* Th2C (space group R-3m): r2SCAN+D4 exfoliation energy 108.9 meV Å⁻², exfoliation energy E_exf (dispersion term omitted) 95.38 meV Å⁻²
* Pd4Zn (space group R-3m), (0001) facet: r²SCAN γ_surf 1.36 J/m2
* Y2Ir2Ga (space group Immm), elements: metals: PBEsol formation energy E_f of the most favorable swap defect between two different elements 1.23 eV
* SnSb3 (space group R3m): r2SCAN+rVV10 enthalpy of formation 0.02 eV atom⁻¹
* Ni2Zn3Ge (space group Fd-3m): r²SCAN shear modulus 55 GPa, Young's modulus E 145 GPa
* Sr (space group Fm-3m), (110) surface: r²SCAN γ_surf 0.45 J/m2
* Ag2BeSnSe4 (space group I-4): DD-r2SCANH with spin-orbit coupling computed band gap Eg 1.48 eV
* LaNdTe3 (space group Pnma): r2SCAN+rVV10 (remark: 4f levels left out) computed band gap Eg 0.26 eV
* Sr3Ga2O6 (space group I4/mmm): r2SCAN+rVV10 enthalpy of formation -2.72 eV atom⁻¹
* Zr3Bi2Te (space group Cmcm): r²SCAN volumetric mass density 9.15 g/cm³, decomposition energy (negative if stable) 2 meV/atom, cohesive energy (E_coh) 4.65 eV atom⁻¹, DOS at the Fermi level 0.16 per eV per atom
* Nb2Fe3Al (space group P63/mmc), (11-23) facet: r²SCAN γ_surf 2.68 J/m2
* Ca2BeP2 (space group Cmc21): HSE06 computed band gap Eg 0.44 eV
* TaRhSn (space group F-43m): r2SCAN+rVV10 volumetric mass density 11.57 g/cm³, decomposition energy (negative if stable) -96 meV/atom, cohesive energy (E_coh) 6.40 eV atom⁻¹
* RbBiCl4 (space group Cmc21): HSE06 computed smallest direct band-gap energy Eg,dir 2.73 eV
* LiNbO3-type MgTiO3: r²SCAN volumetric mass density 3.92 g/cm³, decomposition energy (negative if stable) 21 meV/atom, cohesive energy (E_coh) 6.20 eV atom⁻¹ [observed: MgTiO3 (hexagonal, R-3): density = 3.91 g/cm³]
* Y2InAl2 (space group Cmmm): r2SCAN+rVV10 volumetric mass density 5.04 g/cm³, decomposition energy (negative if stable) 26 meV/atom, cohesive energy (E_coh) 4.34 eV atom⁻¹, DOS at the Fermi level 0.52 per eV per atom